cubic NiCoVMg3 (F-43m) | r2SCAN | bulk modulus 86 GPa